Computed values

r2SCAN predicts that nitrogen on oxygen's site in a stack of monoclinic HfO2(010) sandwiched between TiN(001) electrodes (2.1 Å from the outermost atomic plane of the electrode at interface 1, coordinated by 3 Hf and 1 Ti, 9.4×10¹³ cm⁻²) (remark: one site in one model; includes another atom's leaving its site) has a ΔN_Bader of the electrode due to the defect (positive for electrons gained) of -0.36, a closest-neighbor bond length of the N atom, to Ti of 1.9 Å and a net atomic charge of N from Bader analysis of -1.57 e.

r2SCAN predicts that La on Al's site in a stack of amorphous Al2O3 between Mo(110) electrodes (2.7 Å from the electrode's outer plane at interface 1, at a site bonded to 4 O, 8.9×10¹³ per cm²) (remark: one site in one model) has a ΔN_Bader of the electrode due to the defect (positive for electrons gained) of -0.10, a closest-neighbor bond length of the La atom, to O of 2.28 Å and a net atomic charge of La from Bader analysis of 2.01 e.

HSE06 gives F on the O site of o-Hf0.5Zr0.5O2 sandwiched between TiN(111) electrodes having 5.6 more O per nm² (2.0 Å from the outermost atomic plane of the electrode at interface 1, coordinated by 2 Hf and 3 Ti, 6.3×10¹³ cm⁻²) (remark: one site in one model; the defect moves or rebonds away from this site; run without spin) a ΔN_Bader of the electrode due to the defect (positive for electrons gained) of 0.35 and a net atomic charge of F from Bader analysis of -0.87 e.

HSE06 gives interstitial B in a TiN(001)/m-ZrO2(010)/TiN(001) stack with an excess of 5.5 O per nm² (distance to the outermost electrode plane 1.2 Å, interface 1, sheet density 9.2×10¹³ cm⁻²) (remark: one site in one model) a ΔN_Bader of the electrode due to the defect (positive for electrons gained) of 1.56 and a net atomic charge of B from Bader analysis of 2.35 e.